Calculated properties

free-standing (110) slab of cubic (Fm-3m) HfO2 with 8 cation layers, with 3 H2O taken up on each face per 36 Å² cell / one-shot HSE06 on r2SCAN+rVV10 orbitals and geometries (remark: not checked against measurements) / energy of the crystal that it was cut from relative to the bulk monoclinic (P21/c) phase: 238.1 meV per cation
freestanding (011)-oriented ZrO2 thin film 8 cation layers thick, cut from the ferroelectric orthorhombic Pca2_1 phase, polar axis c, with 3 × (O added as a peroxide) on each face per 38 Å² cell / r2SCAN on r2SCAN+rVV10 geometries (remark: not checked against measurements) / energy of the crystal that it was cut from relative to the bulk monoclinic (P21/c) phase: 50.0 meV per cation / vacuum level at the polarization's positive face minus that at its negative face: -0.82 eV
freestanding (111)-oriented Hf0.5Zr0.5O2 thin film 5 cation layers thick, cut from the ferroelectric orthorhombic Pca2_1 phase, polar axis c, Hf and Zr in alternate planes, with 4 H2O taken up on each face per 45 Å² cell / r2SCAN+rVV10 (remark: not checked against measurements) / energy of the crystal that it was cut from relative to the bulk monoclinic (P21/c) phase: 38.7 meV per cation